Calculated properties

According to GGA-PBE, the neutral In(Sb) defect (next to 3 Al and 1 In) in In2GaAl2Sb5 (#8) (30-atom cell, from the pure elements) (remark: doubtful) has a formation energy E_f of 1.7 eV.

According to PET-OMat-S (machine-learned potential), a neutral Zr vacancy in ZrPtSSe3 (P3m1) (24-atom cell, from the pure elements) (remark: doubtful: it includes the strain energy of another functional's geometry) has a formation energy E_f of 6.4 eV.

At the LDA level, a neutral S vacancy in SnSSe (I41md) (24-atom cell, from the pure elements) shows a formation energy E_f of 1.7 eV.

According to r²SCAN, the neutral Va(B) defect in AlBSb2 (#160) (28-atom cell, from the pure elements) has a formation energy E_f of -0.6 eV.